DFT results

Q: What does Boltzmann equation in r2SCAN give for orthorhombic NbLuN2 (Pnma) (remark: without scattering by electrons; metallic, and in good metals electrons carry most of the heat; the lattice part leaves out scattering by electrons, so may be too high)?
A: The ratio of maximum to minimum directional lattice thermal conductivity at 300 K from the Boltzmann transport equation with the r2SCAN functional is 1.85, the 300 K lattice thermal conductivity (LTC) in the lowest-κ direction from r2SCAN Boltzmann transport calculations is 9.56 W m⁻¹ K⁻¹ and the average κL at 300 K (BTE, r2SCAN) is 13.10 W m⁻¹ K⁻¹.

Task: estimate the HSEsol result for monoclinic Nb2RbPS10 (Pc).
Answer: static εr 7.6

Q: What does r2SCAN+rVV10 give for the (102) surface of Cd2GeSiAs4 (I-4)?
A: The surface energy γ is 0.76 J m-2.

Q: What does r2SCAN+D4 give for hexagonal Hg2Tb (P6/mmm)?
A: The cell volume per atom is 23.5 Å³/atom.